Zn$_{2}$Si$_{2}$SbPAs$_{2}$ in C2
functional: DFT (r2SCAN)
average Zn-site bond length (4 nearest neighbors): 2.476 Å